{"compound": "rhombohedral LiHgO", "space_group": "#166", "method": "HSE06", "calculated Eg^dir [eV]": 2.06}
{"compound": "half-Heusler HfPtSn", "method": "r²SCAN+rVV10", "bulk modulus K [GPa]": 158}